DFT results

Q: What does transition-state theory on r²SCAN+rVV10 give for the reaction Si-H + H2S → Si-SH + H2 of one molecule with one Si-H bond in hydrogenated amorphous Si network (H12Si108) in which 10% of the atoms are H (one 1.5 Å site chosen for a low transition-state energy, attacked Si having 1 H and 3 Si nearest neighbours, leaving H having 1 Si) (remark: not checked against measurements; a learned potential made the glass; other bonds change too; some cells of the glass have a lower form; may be several orders of magnitude too high; the highest of 3 saddles; a higher saddle may lie on the way; the gap nearly closes, so one determinant may be unreliable; no tunnelling or back reaction)?
A: The log10 of the rate in s⁻¹, normalized per bond, at the equilibrium gas loading for 1 bar and 25 °C is -7.3.